Calculated properties

compound	symmetry	case	theory	remark	result
ZrB2	P6/mmm	O trapped at a vacancy of Zr, O next to 2 B, including the vacancy's formation, O taken from H2O with release of H2, removed Zr referred to the pure element	r2SCAN	not checked against measurements	solution energy without ZPE correction 7.30 eV; heat of solution with zero-point correction 7.09 eV
bare GaAs(001)-β2(2×4)	-	neutral B atom on Ga's site, surface supercell of 2.55 nm²	rev-vdW-DF2//r2SCAN+rVV10	r2SCAN+rVV10 missed its lab check	E_seg, 6th → 2nd atomic layer (4-fold site), negative if favorable 0.19 eV; segregation energy from layer 6 to a threefold site in layer 2, negative if favored -0.01 eV; layer-6-to-layer-4 segregation energy, negative values favour segregation -0.09 eV
indium interstitial in amorphous Ir45Ta55	-	starting positions at the largest voids, after relaxation, mean over sites	r2SCAN	not checked against measurements; a learned potential made the glass	incorporation energy with respect to bulk In 1.19 eV; solution energy at the easiest hop's saddle against bulk In 2.84 eV
saturated AlN(10-10) with one Al–NH2 bond per topmost Al and one N–H bond per topmost N	-	band of the bend of NH bonded to Al and Hf (mixed with the antisymmetric Al-N stretch of NH bonded to three Al; the lower in wavenumber of 2 such; one mode per cell) at the reacting site before the step N-H* + N-Hf(NH2)3* → (N)2Hf(NH2)2* + NH3 (earlier: HfCl4 binds at N-H and loses Cl as HCl, then NH3 replaces the grafted group's Cl with NH2, releasing HCl (three times)), simulation cell of 0.9 nm²	rev-vdW-DF2	not checked against measurements; less sure, as it couples to atoms that were held	out-of-plane IR intensity per cell 1.5 km/mol